When a surface Zn atom (bonded to 4 O; 1.3 Å below the adsorbate-free surface's top heavy atom; one of 3 alike) beside reacted HCOOH (split into OH (on Zn) and CHO (on O and Zn)) on hydroxylated wurtzite ZnO(0001), with 5.6 bridging OH per nm² (coverage 0.92 per nm²) is calculated with r²SCAN on r²SCAN+rVV10 geometries (remark: the slab has an unscreened polarization field; other products may be lower), the net Bader charge of the zinc atom in the ground state is 1.29 e, the final-state Bader charge of Zn, including the core-hole charge is 1.86 e and the full span of initial-state Zn 2p3/2 XPS shifts within the set of like atoms (highest − lowest) is 0.13 eV.